C54 TiSi2, (010) face, t_film = 6.1 Å by PBE → E_vac − EF 4.69 eV [experimental value: TiSi2 (Fddd): work function 3.95 eV]
Ti4MoN5 (space group C2/m), (100) surface, 17.2 Å film by PBEsol → E_vac − EF 4.10 eV
AlCu, (11-20)-oriented film, around 8 Å in thickness by PBEsol → E_vac − EF 4.18 eV
Fe3Co (space group Cmmm), (010) surface, 4.0 Å film by PBEsol → E_vac − EF 4.90 eV
orthorhombic MoWSi4 (space group Cmmm), (010) face, t_film = 11.7 Å by SCAN → E_vac − EF 4.59 eV
InBi, (100) film, about 10 Å thick, with As for the outermost Bi by RPBE → E_vac − EF 4.09 eV
BaCu2As2, (101) film, about 8 Å thick (on the ordered crystal's own axes), with P for the outermost As by PBEsol → E_vac − EF 4.36 eV
tetragonal NaPb (space group P4/mmm), (110) face, t_film = 9.5 Å by PBE+SOC → E_vac − EF 2.73 eV
TaMoC2 (space group P-6m2), (11-20) surface, 4.4 Å film by PBEsol → E_vac − EF 4.28 eV
TiSe2, two-dimensional crystal by RPBE → E_vac − EF 5.27 eV
tetragonal B2Te5 (space group I4/m), (100) face, t_film = 3.8 Å by r2SCAN (remark: doubtful: the cell's symmetry or starting geometry may have kept it from a lower structure) → E_vac − EF 5.39 eV
MgGeO3, (100)-oriented film, slab thickness of about 11 Å, indexed in the ordered cell, O atoms nearest the surface replaced with Se by PBE → E_vac − EF 4.36 eV
orthorhombic Pt2GeSi (space group Pmma), (100) face, t_film = 7.5 Å by PBEsol → E_vac − EF 4.96 eV
TaC, (11-20) film, about 8 Å thick, with Nb for the outermost Ta by AM05 → E_vac − EF 3.32 eV
B1 InAs, (001) face, t_film = 8.5 Å by PBE+D3(BJ) → E_vac − EF 4.64 eV [experimental value: InAs (F-43m): work function 4.55 eV (300 K, photoelectric emission)]
Ag, (11-20)-oriented film, t ≈ 7 Å, outermost Ag atoms replaced with Cu by PBE → E_vac − EF 4.42 eV
CoSi, (001)-oriented film, t ≈ 9 Å, outermost Co atoms replaced with Ru by PBE → E_vac − EF 4.41 eV
cubic Li2AgSn (space group F-43m), (110) face, t_film = 9.3 Å by r²SCAN+rVV10 → E_vac − EF 4.29 eV
monoclinic Ce2Cu3Zn (space group Cm), (010) face, t_film = 8.8 Å by PBEsol → E_vac − EF 3.60 eV
monoclinic W3GeSi5 (space group C2), (001) face, t_film = 13.3 Å by PBE → E_vac − EF 4.44 eV
KYF2I2 (space group R3m), sheet, 1 layer by r2SCAN (remark: doubtful) → E_vac − EF 6.66 eV
Cu3Au-type Ni3Mn, (111) face, t_film = 6.1 Å by PBE → E_vac − EF 4.81 eV
B2 CoAl (space group Pm-3m), (110) surface, 7.9 Å film by LDA → E_vac − EF 5.12 eV
monoclinic HfTiN2 (space group C2/m), (010) face, t_film = 6.1 Å by LDA → E_vac − EF 3.65 eV